First-principles data

When BaSrCaFeS6 (P42/mmc) is calculated with DFT-PBEsol, the density of states within about 0.4 eV of the Fermi level is 0.751 states/eV per atom, the spin polarisation near the Fermi level is -39.84 % and the largest spin moment on one atom is 1.927 μB.

We ran DFT (LDA) on monoclinic In5Te6 (C2/m) (-4.5% biaxial strain in the (010) plane, other dimensions held) and found that its density of states within about 0.4 eV of the Fermi level is 0.276 states/eV per atom.